First-principles data

| Crystal | Space group | System | Theory | Result |
|---|---|---|---|---|
| chalcopyrite LiInSe2(102) surface | - | - | DFT (r2SCAN) | surface energy per unit area 0.49 J/m^2 |
| TbBiCl6 (terbium bismuth chloride) | C2 | - | r2SCAN+rVV10 | shear modulus 6 GPa; E-modulus 15 GPa |
| ScZr3O (scandium zirconium oxide) | Pm-3m | (310) surface plane | DFT (r2SCAN) | surface energy per unit area 1.75 J/m^2 |
| hexagonal close-packed Y(10-11) surface | - | - | DFT (r2SCAN) | surface energy per unit area 1.03 J/m^2 |
| spinel Lu2CdSe4 | - | - | r2SCAN+rVV10, harmonic | lowest zone-centre optical mode frequency calculated with r2SCAN (negative if imaginary) 43 cm⁻¹; highest optical phonon frequency at the Gamma point calculated with r2SCAN without LO/TO splitting 215 cm⁻¹; lowest cell-doubling phonon frequency (r2SCAN, negative if imaginary) 29 cm⁻¹; r2SCAN imaginary soft-mode frequency (most negative value, 0 if none) 0 cm⁻¹; maximum phonon frequency (r2SCAN) 223 cm⁻¹; mean phonon wavenumber at the r²SCAN level 126 cm⁻¹ |
| CaBe2N2 | I4/mcm | - | hybrid DFT (HSE06) | computed smallest direct gap 3.79 eV |
| Pt2Sc2O7 (platinum scandium oxide) | Fd-3m | - | hybrid DFT (HSE06) | net spin moment 0.00 Bohr magnetons per atom |
| MgPbP2 (magnesium lead phosphide) | I-42d | - | hybrid DFT (HSE06) | computed band gap 1.12 eV |